L12 TiNi3
functional: GGA-PBE
B0: 190 GPa

β-Y2Si2O7 (110), t_film = 10.7 Å
functional: GGA-PBEsol
surface formation energy: 1.04 J m⁻²

gray antimony (Sb), (0001) face, t_film = 18.4 Å
functional: GGA-PBEsol
remark: doubtful: the k-mesh, or the interpolation on it, may be too coarse
work function Φ: 4.30 eV
measured: Sb (R-3m): work function = 4.55 eV (polycrystal, preferred literature value)

Al10 Mo1 Nb1 (space group R-3, No. 148), Sn_{Al} center (next to 9 Al and 3 Mo), on 1 of 40 sublattice sites
functional: GGA-PBE
ΔE_sub: 1.01 eV